Computed values

With DFT (PBE), we obtain for a nanosheet of HfSe₂ (+1% biaxial strain in its plane) an E_strained − E_unstrained of 2.193 meV per atom and a mean in-plane 2D stress (positive = tensile) of 0.838 N/m.
With r2SCAN+D3(BJ), we obtain for α-PbO in P4/nmm, no. 129 (-0.5% biaxial strain in the (001) plane) an E_strained − E_unstrained of 0.425 meV per atom and a mean biaxial stress (tension positive) of -0.638 GPa.
Calculations on cubic GaMo₄Se₈ (+2.4% biaxial strain in the (110) plane, other dimensions held) with MACE-MPA-0 (machine-learned potential) yield an E_strained − E_unstrained of 12.34 meV per atom and a mean biaxial stress (tension positive) of 3.675 GPa.
Calculations on GeSi₃ in P3m1, no. 156 (+2% biaxial strain in the (10-10) plane) with r2SCAN meta-GGA yield an E_strained − E_unstrained of 10.85 meV per atom and a mean biaxial stress (tension positive) of 4.025 GPa.
With DFT (PBEsol), we obtain for InGa2Al3As6 in Cm (-0.5% biaxial strain in the (001) plane) an E_strained − E_unstrained of 0.594 meV per atom and a mean biaxial stress (tension positive) of -0.761 GPa.
Calculations on Y4MgZnS8 in F-43m (+1.5% uniaxial strain along [111]) with r2SCAN meta-GGA yield an E_strained − E_unstrained of 1.457 meV per atom and a uniaxial stress (+ tensile, − compressive) of 1.326 GPa.
Calculations on monoclinic Ni₄B₃ (+3% biaxial strain in the (100) plane, other dimensions held) with PET-OMAD-S (machine-learned potential) yield an E_strained − E_unstrained of 20.84 meV per atom and a mean biaxial stress (tension positive) of 12.47 GPa.
With DFT (PBEsol), we obtain for Rb₂SiF₆ in Fm3̄m, no. 225 (-1% uniaxial strain along [111]) an E_strained − E_unstrained of 0.138 meV per atom and a uniaxial stress (+ tensile, − compressive) of -0.211 GPa.